DFT results

When the reaction C5H13O2Si* + H2 → C5H14O2Si + H* at a full inhibitor layer of trimethoxy(propyl)silane (bound by Si(nPr)(OMe)3 + H* → SiC5H13O2* + CH4O; 2.8 per nm²) on amorphous SiO$_{2}$ surface with an OH density of 4.1 nm⁻² (supercell area of 1.45 nm²) is calculated with optB88-vdW//r²SCAN+rVV10 (remark: r2SCAN+rVV10 missed its lab check on layers' densities and losses; one patch of a glass that a learned potential made; the slab has a lower form), the TS energy relative to separated reactants is 2.57 eV, the max ΔE‡ from a minimum on the path is 2.57 eV, the reaction energy before product desorption, relative to the separated reactants is 1.56 eV, the ΔE$_{rxn}$ (separated reactants → separated products) is 2.33 eV and the desorption energy of the gaseous by-product is 0.77 eV.